[DFT-r2SCAN] Al2Ru3Sc [Cmmm]: mean Bader charge on scandium atoms = 1.50 e, mean Bader charge on ruthenium atoms = -1.73 e, mean Bader charge on aluminum atoms = 1.84 e
[r2SCAN+rVV10] Ag2GeTe3 [Imm2]: small-sphere absorption in water over the 400–700 nm range = 9.6 μm²/μm³, small-sphere absorption in water over the 700–1350 nm range = 6.6 μm²/μm³
[DFT-r2SCAN] F4LiSc [I41/a]: absolute value of eQV_zz/h at the scandium nucleus = 0.384 MHz, highest zero-field quadrupole resonance frequency of the Sc nuclei = 0.082 MHz, EFG V_zz (F) = -4.34 ×10²¹ V/m², asymmetry parameter of the electric field gradient at F = 0.90
[DFT-r2SCAN] AlBa3 [Cmcm]: max. atomic-sphere spin moment m_s = 0.09 μB
[DFT-r2SCAN] AgSc6Zn5 [Cmmm]: elastic modulus c11 = 161 GPa, elastic modulus c12 = 23.0 GPa, elastic modulus c13 = 65.9 GPa, elastic modulus c22 = 161 GPa, elastic modulus c23 = 65.3 GPa, elastic modulus c33 = 118 GPa
[DFT-r2SCAN] Au3Ca4Ge [Pmm2]: elastic modulus c11 = 60.6 GPa, elastic modulus c12 = 44.1 GPa, elastic modulus c13 = 35.6 GPa, elastic modulus c22 = 87.6 GPa, elastic modulus c23 = 38.1 GPa, elastic modulus c33 = 91.3 GPa
[DFT-r2SCAN] Co2Ge2Pr [I4/mmm] (remark: 4f levels left out): calculated electronic band gap = 0.00 eV
[DFT-r2SCAN] Ga2Mo3Ti3 [Pmm2]: mean Ti Bader volume = 11.2 Å^3, mean Mo Bader volume = 18.6 Å^3, mean Ga Bader volume = 17.3 Å^3
[DFT-r2SCAN] KMoO5Sb [P21/c]: 5p orbital population per Sb atom (occupied states) = 1.5, centroid of the occupied Sb 5p PDOS (E_VBM = 0) = -3.19 eV, 2p orbital population per O atom (occupied states) = 4.9, centroid of the occupied O 2p PDOS (E_VBM = 0) = -2.47 eV
[DFT-HSE06] Cs2LiSb2Sc [Ibam]: calculated electronic band gap = 1.54 eV
[r2SCAN+rVV10] AgPt4Te8 [F-43m]: DOS(E_F) (with SOC) = 0.35 per eV per atom
[r2SCAN+rVV10] C14H12Br2HgN2O4 [C2/c]: formation energy relative to the convex hull = 248 meV/atom, E_coh per atom = 4.85 eV per atom, mass per unit volume = 2.64 g/cm^3, ΔE_f with SOC = -0.264 eV per atom